First-principles data

At the hybrid DFT (HSE06) level, SrCaNb2O6 (I-42m) shows an average DOS within approximately ±0.4 eV of the Fermi level of 0.234 states/eV per atom.